Calculations on NbMoSe2S2 (P3m1) with LDA yield a D(E) averaged from about 0.2 eV below to about 0.2 eV above EF of 0.475 states/eV per atom.

With PBE+D3(BJ), we obtain for 1T-VS2 (P-3m1) (with the lattice vectors of TaS2) (remark: doubtful) a D(E) averaged from about 0.2 eV below to about 0.2 eV above EF of 0.455 states/eV per atom and a spin polarization P close to the Fermi level of 32.92 %.

With r²SCAN, we obtain for CaF2-type CoSi2 (+3% axial strain in the [110] direction) a D(E) averaged from about 0.2 eV below to about 0.2 eV above EF of 0.319 states/eV per atom and a Fermi velocity averaged over the Fermi surface of 7.798 10⁵ m/s.

Calculations on Cu3IBr2 (P-3m1) with AM05 (remark: doubtful) yield a D(E) averaged from about 0.2 eV below to about 0.2 eV above EF of 0.130 states/eV per atom.